Simulation summary

* Fe6Pt3PdNi2 (space group P4/mmm): DFT-PBEsol unit-cell parameter a 2.635 Å, lattice parameter c 21.72 Å, theoretical density 12.60 g/cm^3, average nearest-neighbour interatomic distance 2.561 Å
* SrVF6 (space group R-3m), spins ferromagnetic: DFT-HSE06 magnetic moment per atom 0.12 μ_B/atom
* ZrTi2N3 (space group I4/mmm): BLYP cell volume per atom 11.0 A^3/atom
* VMoF6 (space group R-3): MVS magnetic moment per atom 0.63 μ_B/atom
* Sr2LaFe3O9 (space group P-3m1), (0001) plane strained biaxially by +1%, remaining dimensions unchanged: DFT-HSE06 calculated energy band gap 0.00 eV
* He (helium) (space group Im-3m): HSEsol calculated E_g^dir 21.08 eV
* Pb3Be3S2Se4 (space group Cm), -0.75% [010] uniaxial strain: DFT-HSE06 (remark: doubtful: the k-mesh, or the interpolation on it, may be too coarse) spectral reflectance at 589 nm 27.26 %, real part of the complex refractive index at 589 nm 3.184, Im(ñ) at 589 nm 0.053
* Sc4AsS4 (space group C2/m): PET-OMAD-S (machine-learned potential) (remark: without LO-TO splitting) maximum zone-center phonon frequency (no LO-TO splitting) 333 cm-1
* K2InBiI6 (space group R3): DFT-HSE06 calculated E_g^dir 1.859 eV, orientationally averaged effective hole mass (harmonic average) 0.251 m0
* Ti2Ta2Nb2C3 (space group C2/m), +1.5% biaxial strain in the (001) plane: DFT-PBEsol density of states within about 0.2 eV of the Fermi energy 0.545 states/eV per atom, energy difference ΔE with respect to the unstrained lattice 7.421 meV/atom, mean in-plane stress σ_∥ (positive = tensile) 5.780 GPa
* CoPdNi (space group Imm2): DFT-r2SCAN density of states within about 0.2 eV of the Fermi energy 0.718 states/eV per atom, ⟨v_F⟩ 3.890 10⁵ m/s, spin polarization near the Fermi level -64.68 %, max. atomic spin moment m_s 2.107 μ_B
* NaLiSnF6 (space group P312): PET-OMat-S (machine-learned potential) cell volume per atom 12.8 A^3/atom